tetragonal Nb₂Mo in I4/mmm by SG4 -> density of states N(E) averaged over approximately EF ± 0.2 eV 0.897 states/eV per atom, average Fermi velocity 5.437 10⁵ m/s
orthorhombic BaAuGa₂ in Cmcm by PET-MAD-S 1.6 (machine-learned potential) -> atomic volume 24.9 Å³ per atom
orthorhombic PtTe₅(100) in Cmmm, 4.1-Å-thick slab by HSE06 -> calculated electronic band gap 0.00 eV
tetragonal Ag₂BiSbF₈ in I4/mmm by LDA (remark: doubtful) -> hole effective mass (harmonic mean over directions) 5.050 m₀
1T-NbS₂, substitutional Ge on the S site, 1 out of 18 by r2SCAN+D3(BJ) -> density of states N(E) averaged over approximately EF ± 0.4 eV 0.502 states/eV per atom
orthorhombic Ba₂SrAu₃Zn₆Ga₃ in Fmm2 by r2SCAN+D4 -> density of states N(E) averaged over approximately EF ± 0.4 eV 0.450 states/eV per atom
monoclinic CsK₄H₅ in C2/m by HSEsol -> calculated electronic band gap 3.75 eV
LiCa4B3N6 in Im-3m, neutral B vacancy, 28-atom cell, from the pure elements by HSE06 (remark: doubtful: it includes the strain energy of another functional's geometry) -> energy of formation 5.06 eV
monoclinic PdNi₃(010) in C2/m, 5.2-Å-thick slab by MEAM (force field) -> surface energy per unit area 1.84 J/m²
tetragonal HfPd₉Sn₂ in P4/mmm, substitutional Bi on the Sn site, 1 out of 4 by mBEEF (remark: doubtful: it includes the strain energy of another functional's geometry) -> substitution energy E_sub 1.26 eV
tetragonal SrCa₂Al in P4/mmm, neutral Sr vacancy defect, supercell size: 32 atoms by r2SCAN -> average outward breathing displacement of the defect's nearest neighbours -0.126 Å, displacement d_max of the most displaced host atom 0.523 Å
tetragonal Ba₂MgAu₃Zn₄ in P4̄m2 by r2SCAN -> density of states N(E) averaged over approximately EF ± 0.4 eV 0.515 states/eV per atom